{"compound": "a-Al0.5Ho0.5O0.91N0.39/GaN heterojunction", "method": "r2SCAN with hybrid band edges", "remark": "a learned potential made the glass; 4f levels left out", "ΔEv (GaN relative to Al0.5Ho0.5O0.91N0.39) [eV]": 0.067}
{"compound": "AuSc on amorphous SiO2", "method": "r2SCAN with HSE06 band edges", "remark": "a learned potential made the glass; doubtful", "p-type barrier height [eV]": 5.771}
{"compound": "a-Si0.8Nb0.2O2.1/4H-SiC heterojunction", "method": "r2SCAN with hybrid band edges", "remark": "a learned potential made the glass", "ΔEv (4H-SiC relative to Si0.8Nb0.2O2.1) [eV]": 3.111}
{"compound": "a-Si0.6B0.4O1.8/4H-SiC heterojunction", "method": "r2SCAN with hybrid band edges", "remark": "a learned potential made the glass", "ΔEv (4H-SiC relative to Si0.6B0.4O1.8) [eV]": 3.885}
{"compound": "crystalline NbC on top of a-ZrO2, with 2 O/nm² at the interface", "method": "r2SCAN with HSE06 band edges", "remark": "a learned potential made the glass; doubtful", "p-type barrier height [eV]": 3.067}
{"compound": "a-Nb0.9Si0.1O2.45/4H-SiC heterojunction", "method": "r2SCAN with hybrid band edges", "remark": "a learned potential made the glass", "ΔEv (4H-SiC relative to Nb0.9Si0.1O2.45) [eV]": 2.51}
{"compound": "crystalline Ag3Ti on top of a-Al2O3", "method": "r2SCAN with HSE06 band edges", "remark": "a learned potential made the glass; doubtful", "p-type barrier height [eV]": 4.284}
{"compound": "crystalline Ta3W on top of a-HfSiO4, with 2 O/nm² at the interface", "method": "r2SCAN with HSE06 band edges", "remark": "a learned potential made the glass; doubtful", "p-type barrier height [eV]": 4.461}
{"compound": "a-SiSnO4/GaN heterojunction", "method": "r2SCAN with hybrid band edges", "remark": "a learned potential made the glass", "ΔEv (GaN relative to SiSnO4) [eV]": 2.041}
{"compound": "largely disordered Y3Hf on top of a-HfO2, with 4.5 O/nm² at the interface", "method": "r2SCAN with HSE06 band edges", "remark": "a learned potential made the glass; doubtful", "p-type barrier height [eV]": 4.562}
{"compound": "largely disordered Pb3Ni on amorphous HfSiO4 with 7 O/nm² between them", "method": "r2SCAN with HSE06 band edges", "remark": "a learned potential made the glass; doubtful", "p-type barrier height [eV]": 4.229}
{"compound": "Y3Tl on top of a-SiO2", "method": "r2SCAN with HSE06 band edges", "remark": "a learned potential made the glass; doubtful", "p-type barrier height [eV]": 5.973}
{"compound": "Sn3V on amorphous ZrO2", "method": "r2SCAN with HSE06 band edges", "remark": "a learned potential made the glass; doubtful", "p-type barrier height [eV]": 3.667}
{"compound": "NiTc on top of a-SiO2", "method": "r2SCAN with HSE06 band edges", "remark": "a learned potential made the glass; doubtful", "p-type barrier height [eV]": 4.837}
{"compound": "Lu3Pt on top of a-Al2O3", "method": "r2SCAN with HSE06 band edges", "remark": "a learned potential made the glass; doubtful", "p-type barrier height [eV]": 5.019}
{"compound": "crystalline W3Zn on amorphous Al2O3 with 2 O/nm² between them", "method": "r2SCAN with HSE06 band edges", "remark": "a learned potential made the glass; doubtful", "p-type barrier height [eV]": 4.259}
{"compound": "crystalline TaTi on top of a-Al2O3, with 4.5 O/nm² at the interface", "method": "r2SCAN with HSE06 band edges", "remark": "a learned potential made the glass; doubtful", "p-type barrier height [eV]": 4.389}
{"compound": "crystalline Hf3TaC4 on amorphous Al2O3 with 4.5 O/nm² between them", "method": "r2SCAN with HSE06 band edges", "remark": "a learned potential made the glass; doubtful", "p-type barrier height [eV]": 4.551}
{"compound": "crystalline MoWC2 on top of a-Al2O3", "method": "r2SCAN with HSE06 band edges", "remark": "a learned potential made the glass; doubtful", "p-type barrier height [eV]": 3.906}
{"compound": "a-Zr0.8Y0.2O1.9/4H-SiC heterojunction", "method": "r2SCAN with hybrid band edges", "remark": "a learned potential made the glass", "ΔEv (4H-SiC relative to Zr0.8Y0.2O1.9) [eV]": 2.086}
{"compound": "a-Ti0.8Mg0.2O1.8/4H-SiC heterojunction", "method": "r2SCAN with hybrid band edges", "remark": "a learned potential made the glass", "ΔEv (4H-SiC relative to Ti0.8Mg0.2O1.8) [eV]": 2.167}
{"compound": "amorphous Hf0.7Nb0.3O2.15 on 4H-SiC", "method": "r2SCAN with hybrid band edges", "remark": "a learned potential made the glass", "ΔEv (4H-SiC relative to Hf0.7Nb0.3O2.15) [eV]": 2.192}
{"compound": "crystalline Zr3TiN4 on top of a-ZrO2", "method": "r2SCAN with HSE06 band edges", "remark": "a learned potential made the glass; doubtful", "p-type barrier height [eV]": 4.273}
{"compound": "largely disordered BeW on amorphous Al2O3 with 7 O/nm² between them", "method": "r2SCAN with HSE06 band edges", "remark": "a learned potential made the glass; doubtful", "p-type barrier height [eV]": 3.662}